| Crystal | Space group | Case | Functional | Remark | Result |
|---|---|---|---|---|---|
| platinum dialuminide(1 1 0) | Fm-3m | fluorite structure, 16.7 Å thick slab, relaxed (1×1) surface cell, cleaved between atomic planes 2.09 Å apart, Pt/Al-terminated on both sides, Al atom 0.01 Å below the topmost atom | r²SCAN | - | outward displacement from the bulk site -0.08 Å; lateral displacement from the bulk site 0.08 Å; Bader charge 1.59 e; shortest Al-Pt distance 2.5 Å |
| freestanding (101)-oriented Hf0.5Zr0.5O2 thin film 8 cation layers thick, cut from the ferroelectric orthorhombic Pca2_1 phase | - | polar c axis, alternating Hf/Zr planes, 2 × (F⁻ added to the positive face, O → F on the negative face) per 37 Å² surface cell | r2SCAN+rVV10 | not checked against measurements; it may have no barrier to the lower form; only metastable | mean bond length in cation layer 1 (counted from the polarization's positive face) 2.056 Å; mean bond length in cation layer 2 (counted from the polarization's positive face) 2.131 Å; mean bond length in cation layer 3 (counted from the polarization's positive face) 2.165 Å; mean bond length in cation layer 4 (counted from the polarization's positive face) 2.181 Å; mean bond length in cation layer 5 (counted from the polarization's positive face) 2.152 Å; mean bond length in cation layer 6 (counted from the polarization's positive face) 2.138 Å |
| Si36F8O68 model of FSG (SiOF) containing 7 atom % F | - | reaction Si-O + HF → Si-F + H-O of one molecule with one Si-O bond, one typical site, d(Si–O) = 1.62 Å, ∠Si–O–Si = 142°, attacked Si coordination 4 O, leaving O coordination 2 Si, molecule not yet present | r2SCAN+rVV10 | the glass is a bond-switching model | Bader charge of the attacked Si 3.28 e; Bader charge of the leaving O -1.63 e |
| amorphous Al2O3 with 7.2 OH per nm² | - | reaction [C5HF6O2]* + Mo(CO)6 → [C5HF6O2]Mo(CO)5* + CO at a full inhibitor layer of hexafluoroacetylacetone (enol) (bound by Hhfac + OH* → C5HO2F6* + H2O; 2.7 per nm²), 1.11 nm² cell | optB88-vdW//r2SCAN+rVV10 | not checked against measurements; one patch of a glass that a learned potential made; the slab has a lower form | reaction energy (from the separated reactants to the adsorbed products) 0.66 eV; reaction energy (from the separated reactants to the separated products) 0.87 eV |
| the gas-phase dissociative ionization e⁻ + Co(CO)(NO)(PH3) → Co(NO)(PH3) + CO⁺ + 2 e⁻ | - | - | B2GP-PLYP-D3(BJ)//ωB97X-D3(BJ) | not checked against measurements | thermochemical threshold energy at 0 K 15.65 eV |
| In-Zn-O in the amorphous phase (In:Zn at. ratio 1:3) | - | Zn atom (bonded to 4 O; 3.30 Å from the defect) at interstitial H (charge -1; as a hydroxyl; nearest metals Zn at 2.4 Å, Zn at 2.5 Å, Zn at 2.6 Å, Zn at 2.6 Å and Zn at 2.7 Å) | HSE06 on r2SCAN geometries | such values missed their lab check; a learned potential made the glass; it may ionize in a larger cell; metals trap two of the electrons, and in HSE06 such forms are almost never as stable as charge +1 | quadrupole coupling C_Q of ⁶⁷Zn 21.3 MHz |
| gas-phase reaction AlH2(OMe) → AlH2 + OMe | - | - | a collision-limit estimate on PBE0-D3(BJ) | not checked against measurements | log10 of an upper bound on the high-pressure rate constant in s⁻¹ (200 °C) -32.0; log10 of an upper bound on the high-pressure rate constant in s⁻¹ (300 °C) -23.3; log10 of an upper bound on the high-pressure rate constant in s⁻¹ (400 °C) -17.2 |
| an isolated pair of neutral In atoms | - | lowest electronic state found, head-on collision, by centre-of-mass energy | scalar-relativistic r2SCAN | not checked against measurements | distance of closest approach (at 1000 eV) 0.721 Å; distance of closest approach (at 3000 eV) 0.522 Å |
| pseudomorphic Ni on graphene | - | film thickness of 2 monolayers | r2SCAN+rVV10 | - | work function 5.37 eV; shortest distance from the first layer to substrate C 3.07 Å; Bader charge per atom of the first layer -0.01 e; magnitude of the top layer's Hirshfeld spin moment per atom 0.80 μB; top layer's d-band centre relative to the Fermi level -1.92 eV |
| aluminum arsenide | - | Mg substitutional on Al | r²SCAN | - | unpaired electrons (charge 0) 1; unpaired electrons (charge -1) 0.0 |
| gaseous GeCl2(NMe2)2 | - | name: dichlorobis(dimethylamino)germane | binary-encounter-Bethe (BEB) theory on Hartree-Fock orbitals with an ωB97M-V threshold | not checked against measurements | total electron-impact ionization cross section at 70 eV 23.6 Å²; total electron-impact ionization cross section at 100 eV 23.0 Å²; total electron-impact ionization cross section at 200 eV 18.2 Å²; total electron-impact ionization cross section at 500 eV 10.6 Å²; total electron-impact ionization cross section at 1000 eV 6.43 Å² |
| AlCl2F(ads) → AlClF(ads) + Cl(ads) on Al-terminated γ-TiAl(110) | - | - | harmonic transition-state theory on rev-vdW-DF2 | this method missed its lab check on barriers | log10 of the forward rate constant in s⁻¹ (200 °C) 9.4; log10 of the forward rate constant in s⁻¹ (300 °C) 10.1; log10 of the forward rate constant in s⁻¹ (400 °C) 10.5; log10 of the backward rate constant in s⁻¹ (300 °C, per site at unit coverages) 11.8; log10 of the reaction probability per collision from the gas (300 °C) 0.0 |
| the aqueous cleavage of the Si-N bond of SiF-NH at a corner of the cage Si4(NH)6, whose other corners bear H (a cluster model of silicon nitride) by HF | - | 3 further explicit waters, etchant at 1 mol/L, associative path | ωB97M-V/SMD//B3LYP-D4 | this method missed its lab check; the change with temperature is unreliable; ωB97M-V's Si-N barriers are far below those from measured etch rates | Gibbs energy barrier at 80 °C (largest rise from the reactants or any minimum reached first) 40.9 kJ/mol; log10 of the Eyring rate per bond in s⁻¹ (80 °C, 1 mol/L of etchant) 6.8 |
| melt-quenched amorphous InGaZnO4 (quench rate 270 K/ps) | - | In atom (bonded to 6 O at 2.09 to 2.34 Å), pristine, quenched model 6 | LAK on r2SCAN geometries | such values missed their lab check, which had only other elements; a learned potential made the glass | quadrupole coupling C_Q of ¹¹⁵In 260 MHz |
| interstitial In in low-density vitreous SiO2 | - | charge state q = +2, electron chemical potential at midgap, average over the cells' most stable sites | r²SCAN | not checked against measurements; the glass is a bond-switching model | solution energy (against bulk In) 4.09 eV; solution energy (against a free In atom) 1.70 eV |
| molybdenite (molybdenum disulfide) | P6_3/mmc | I substitutional on S | r2SCAN+rVV10 | the spin is unsure | unpaired electrons (charge +1) 0.0; unpaired electrons (charge 0) 1; unpaired electrons (charge -1) 2; local moment on the I atom (charge 0, in its PAW sphere) 0.06 μB; local moment on the I atom (charge -1, in its PAW sphere) 0.10 μB |